Simulation summary

formula & space group & theory & result & experimental value \\
\hline
KY(CO3)2 & C2/c & DFT-HSE06 & calculated least direct gap 6.19 eV; calculated band gap with spin-orbit coupling 6.19 eV & - \\
Ca3AsN & Pnma & DFT-HSE06 & calculated least direct gap 1.70 eV; calculated band gap with spin-orbit coupling 1.66 eV & - \\
zinc-blende ZnS & F-43m & DFT-HSE06 & calculated least direct gap 3.38 eV & band gap = 3.6 eV (β, 0 K) \\
Si2Se & Cmcm & DFT-HSE06 & calculated least direct gap 0.50 eV & - \\
In$_{2}$Nb$_{2}$O$_{7}$ & P1 & DFT-r2SCAN & calculated least direct gap 1.76 eV & - \\
ScAlCO & R$\bar{3}$m & DFT-HSE06 & calculated least direct gap 2.42 eV & - \\
In5P3S3 & Cm & DFT-HSE06 & calculated least direct gap 1.81 eV; calculated band gap with spin-orbit coupling 1.81 eV & - \\
ordered ZnSe$_{0.75}$S$_{0.25}$ & P$\bar{4}$3m & DFT-HSE06 & calculated least direct gap 2.59 eV; calculated band gap with spin-orbit coupling 2.47 eV & - \\